First-principles data

We ran RPBE + dilute-defect thermodynamics on zirconium antisite on the aluminum site paired with aluminum interstitial in hexagonal Zr4Al3 [P6/mmm, no. 191] (lowest-energy configuration found) (remark: not checked against measurements) and found that its E_f^eff (300 °C, stoichiometric) is 4.56 eV, its Arrhenius formation energy at 300 °C in Al-rich material (0.2 at.% excess Al) is 5.16 eV and its Arrhenius formation energy at 300 °C in Zr-rich material (0.2 at.% excess Zr) is 3.95 eV. We ran PBEsol + dilute-defect thermodynamics on interstitial Ni in Ni3Si [Pm-3m] (Ni-Ni dumbbell on Ni's site, oriented about ⟨100⟩) (remark: not checked against measurements; uses lower magnetic states in which it wasn't relaxed) and found that its E_f^eff (300 °C, stoichiometric) is 3.58 eV, its Arrhenius formation energy at 300 °C in Ni-rich material (0.2 at.% excess Ni) is 3.28 eV and its Arrhenius formation energy at 300 °C in Si-rich material (0.2 at.% excess Si) is 3.88 eV. We ran r2SCAN + dilute-defect thermodynamics on aluminum antisite on the platinum site paired with platinum interstitial in cubic PtAl [P2_13, no. 198] (lowest-energy configuration found) (remark: not checked against measurements) and found that its E_f^eff (300 °C, stoichiometric) is 4.68 eV, its Arrhenius formation energy at 300 °C in Al-rich material (0.2 at.% excess Al) is 3.46 eV and its Arrhenius formation energy at 300 °C in Pt-rich material (0.2 at.% excess Pt) is 5.45 eV. When Pt on Al's site in Pt2Al3 [P-3m1] (site of multiplicity 1 and symmetry -3m.) is calculated with r2SCAN + dilute-defect thermodynamics (remark: not checked against measurements), the E_f^eff (300 °C, stoichiometric) is 2.92 eV, the Arrhenius formation energy at 300 °C in Al-rich material (0.2 at.% excess Al) is 4.77 eV and the Arrhenius formation energy at 300 °C in Pt-rich material (0.2 at.% excess Pt) is 0.45 eV. We ran PBEsol + dilute-defect thermodynamics on Al_i in cubic Al3Li [Pm-3m, no. 221] (near-⟨001⟩ Al-Al split interstitial on the Al site) (remark: not checked against measurements) and found that its E_f^eff (300 °C, stoichiometric) is 2.56 eV, its Arrhenius formation energy at 300 °C in Al-rich material (0.2 at.% excess Al) is 2.55 eV and its Arrhenius formation energy at 300 °C in Li-rich material (0.2 at.% excess Li) is 2.58 eV. When Os on Si's site in OsSi [Pm-3m] is calculated with r2SCAN + dilute-defect thermodynamics (remark: not checked against measurements; uses lower magnetic states in which it wasn't relaxed), the E_f^eff (300 °C, stoichiometric) is 4.44 eV, the Arrhenius formation energy at 300 °C in Os-rich material (0.2 at.% excess Os) is 2.67 eV and the Arrhenius formation energy at 300 °C in Si-rich material (0.2 at.% excess Si) is 6.22 eV. When Re on Al's site in Re2Al [I4/mmm] is calculated with r2SCAN + dilute-defect thermodynamics (remark: not checked against measurements), the E_f^eff (300 °C, stoichiometric) is 1.39 eV, the Arrhenius formation energy at 300 °C in Al-rich material (0.2 at.% excess Al) is 2.77 eV and the Arrhenius formation energy at 300 °C in Re-rich material (0.2 at.% excess Re) is 0.00 eV. When Al_i in tetragonal CuAl2 [I4/mcm, no. 140] (lowest-energy non-dumbbell interstitial found, in an open site) is calculated with r2SCAN + dilute-defect thermodynamics (remark: not checked against measurements), the E_f^eff (300 °C, stoichiometric) is 2.21 eV, the Arrhenius formation energy at 300 °C in Al-rich material (0.2 at.% excess Al) is 1.99 eV and the Arrhenius formation energy at 300 °C in Cu-rich material (0.2 at.% excess Cu) is 2.44 eV. When V_Hf in tetragonal Al3Hf [I4/mmm, no. 139] (D0_22 structure) is calculated with PBEsol + dilute-defect thermodynamics (remark: the same calculation in r2SCAN missed its lab check on diffusion in compounds), the E_f^eff (300 °C, stoichiometric) is 1.96 eV, the Arrhenius formation energy at 300 °C in Al-rich material (0.2 at.% excess Al) is 0.51 eV and the Arrhenius formation energy at 300 °C in Hf-rich material (0.2 at.% excess Hf) is 2.76 eV. We ran r2SCAN + dilute-defect thermodynamics on Al_i in cubic ScAl [Pm-3m, no. 221] (near-⟨-111⟩ Al-Al split interstitial on the Al site) (remark: not checked against measurements) and found that its E_f^eff (300 °C, stoichiometric) is 3.33 eV, its Arrhenius formation energy at 300 °C in Al-rich material (0.2 at.% excess Al) is 2.76 eV and its Arrhenius formation energy at 300 °C in Sc-rich material (0.2 at.% excess Sc) is 3.74 eV. When Pd_Si in hexagonal Pd2Si [P-62m, no. 189] (site with mult. 2 and site symm. -6.., lowest in energy of those found) is calculated with PBEsol + dilute-defect thermodynamics (remark: not checked against measurements; the crystal distorts easily, so it may depend on the cell), the E_f^eff (300 °C, stoichiometric) is 1.77 eV, the Arrhenius formation energy at 300 °C in Pd-rich material (0.2 at.% excess Pd) is 0.01 eV and the Arrhenius formation energy at 300 °C in Si-rich material (0.2 at.% excess Si) is 2.98 eV. We ran r2SCAN + dilute-defect thermodynamics on Ru_i in orthorhombic Ru2Si [Pnma, no. 62] (near-⟨010⟩ Ru-Ru split interstitial on the Ru site) (remark: not checked against measurements) and found that its E_f^eff (300 °C, stoichiometric) is 4.26 eV, its Arrhenius formation energy at 300 °C in Ru-rich material (0.2 at.% excess Ru) is 3.91 eV and its Arrhenius formation energy at 300 °C in Si-rich material (0.2 at.% excess Si) is 4.62 eV.